{"formula": "Cl-covered Si(110)", "case": "neutral Te atom on Si's site, 1.25 nm² cell", "xc": "rev-vdW-DF2//r2SCAN+rVV10", "remark": "r2SCAN+rVV10 missed its lab check; includes the strain of a crowded layer", "ΔE_seg(L6→L1, the top layer), negative for favourable segregation [eV]": -1.24, "E_seg(6→2), negative = favourable [eV]": -0.37, "6th-to-3rd-layer segregation energy, negative when segregation is favoured [eV]": -0.03, "energy change on moving the atom from the sixth to the fourth layer [eV]": -0.07, "E_seg, sixth layer → top layer, with the top-site Cl released as ½ Cl2 gas (negative = favourable) [eV]": -0.18}
{"formula": "Cl-covered Ge(110)", "case": "neutral Pb atom on Ge's site, 1.36 nm² cell", "xc": "RPBE//r2SCAN+rVV10", "remark": "r2SCAN+rVV10 missed its lab check; includes the strain of a crowded layer", "ΔE_seg(L6→L1, the top layer), negative for favourable segregation [eV]": -0.14, "E_seg(6→2), negative = favourable [eV]": -0.19, "6th-to-3rd-layer segregation energy, negative when segregation is favoured [eV]": -0.09, "energy change on moving the atom from the sixth to the fourth layer [eV]": -0.06}
{"formula": "Cl-covered Ge(110)", "case": "neutral Al atom on Ge's site, 1.36 nm² cell", "xc": "RPBE//r2SCAN+rVV10", "remark": "r2SCAN+rVV10 missed its lab check; includes the strain of a crowded layer", "ΔE_seg(L6→L1, the top layer), negative for favourable segregation [eV]": -0.80, "E_seg(6→2), negative = favourable [eV]": -0.07, "6th-to-3rd-layer segregation energy, negative when segregation is favoured [eV]": -0.09, "energy change on moving the atom from the sixth to the fourth layer [eV]": -0.11}
{"formula": "clean InAs(110)", "case": "neutral Ge atom on In's site, 1.57 nm² cell", "xc": "rev-vdW-DF2//r2SCAN+rVV10", "remark": "r2SCAN+rVV10 missed its lab check", "ΔE_seg(L6→L1, the top layer), negative for favourable segregation [eV]": -0.26, "E_seg(6→2), negative = favourable [eV]": -0.06, "6th-to-3rd-layer segregation energy, negative when segregation is favoured [eV]": -0.07, "energy change on moving the atom from the sixth to the fourth layer [eV]": -0.01}
{"formula": "adsorbate-free InP(110)", "case": "neutral As atom on P's site, lateral cell area of 1.47 nm²", "xc": "r2SCAN+rVV10", "remark": "this method missed its lab check", "ΔE_seg(L6→L1, the top layer), negative for favourable segregation [eV]": -0.23, "E_seg(6→2), negative = favourable [eV]": -0.01, "6th-to-3rd-layer segregation energy, negative when segregation is favoured [eV]": -0.04, "energy change on moving the atom from the sixth to the fourth layer [eV]": 0.00}
{"formula": "adsorbate-free InAs(110)", "case": "neutral N atom on As's site, lateral cell area of 1.57 nm²", "xc": "r2SCAN+rVV10", "remark": "this method missed its lab check", "ΔE_seg(L6→L1, the top layer), negative for favourable segregation [eV]": 0.09, "E_seg(6→2), negative = favourable [eV]": -0.20, "6th-to-3rd-layer segregation energy, negative when segregation is favoured [eV]": 0.10, "energy change on moving the atom from the sixth to the fourth layer [eV]": -0.03}
{"formula": "Si(110):Cl", "case": "neutral Pb atom on Si's site, lateral cell area of 1.25 nm²", "xc": "RPBE//r2SCAN+rVV10", "remark": "r2SCAN+rVV10 missed its lab check; includes the strain of a crowded layer", "ΔE_seg(L6→L1, the top layer), negative for favourable segregation [eV]": 0.17, "E_seg(6→2), negative = favourable [eV]": -0.10, "6th-to-3rd-layer segregation energy, negative when segregation is favoured [eV]": -0.06, "energy change on moving the atom from the sixth to the fourth layer [eV]": -0.04}
{"formula": "Ge(110):Cl", "case": "neutral In atom on Ge's site, lateral cell area of 1.36 nm²", "xc": "HSE06-D3(BJ)//r2SCAN+rVV10", "remark": "r2SCAN+rVV10 missed its lab check; includes the strain of a crowded layer; its electronic state is in doubt", "ΔE_seg(L6→L1, the top layer), negative for favourable segregation [eV]": -0.30}